{"formula": "CdZn3Se4", "sg": "P-43m", "xc": "DFT (r2SCAN)", "calculated density [g/cm3]": 5.360, "⟨dNN⟩ [Å]": 2.487, "a-axis lattice constant [Å]": 5.783, "mean distance d_avg of the 4 nearest atoms from the Cd site [Å]": 2.621}